{"formula": "Co₂Ni₅", "sg": "C2/c, monoclinic", "xc": "r2SCAN+rVV10", "net moment [μB per atom]": 1.06}
{"formula": "silver copper sulfide (AgCuS)", "sg": "Pnma, orthorhombic", "xc": "r²SCAN", "net moment [μB per atom]": 0.00}
{"formula": "MnCo₂Al₄", "sg": "I4/mmm, tetragonal", "xc": "r²SCAN", "net moment [μB per atom]": 0.19}
{"formula": "FeSi-type OsSi", "sg": "P213", "xc": "r2SCAN+rVV10", "net moment [μB per atom]": 0.00}
{"formula": "GeSiS₄", "sg": "I4̄, tetragonal", "xc": "r2SCAN+rVV10", "net moment [μB per atom]": 0.00}
{"formula": "La₃AlC", "sg": "Pm3̄m, cubic", "xc": "r2SCAN+rVV10", "net moment [μB per atom]": 0.00}
{"formula": "Co15GaB16", "sg": "Cm", "xc": "r²SCAN", "net moment [μB per atom]": 0.00}
{"formula": "Na₂CuIn₂", "sg": "R3̄m, rhombohedral", "xc": "r²SCAN", "net moment [μB per atom]": 0.00}
{"formula": "Sc₂PdCu", "sg": "P4/mmm, tetragonal", "xc": "r²SCAN", "net moment [μB per atom]": 0.00}
{"formula": "Pb₁₆ThTi₇O₃₂", "sg": "Cm, monoclinic", "xc": "r2SCANh", "net moment [μB per atom]": 0.00}
{"formula": "Ca11Cd(O2)6F12", "sg": "P1", "xc": "r²SCAN", "net moment [μB per atom]": 0.00}
{"formula": "In10Si2O19", "sg": "Cmc21", "xc": "HSE06", "net moment [μB per atom]": 0.00}
{"formula": "Gd₂MoO₆", "sg": "C2/c, monoclinic", "xc": "r2SCAN+rVV10", "remark": "the magnetic order is undecided", "net moment [μB per atom]": 0.00}
{"formula": "Ni₂₀AlB₁₄", "sg": "Fm3̄m, cubic", "xc": "r²SCAN", "net moment [μB per atom]": 0.00}
{"formula": "Sr₃Ti₂O₆", "sg": "I4/mmm, tetragonal", "xc": "r2SCAN+rVV10", "net moment [μB per atom]": 0.00}
{"formula": "PrPd3Zn2", "sg": "P6/mmm", "xc": "r²SCAN", "remark": "4f moments left out", "net moment [μB per atom]": 0.00}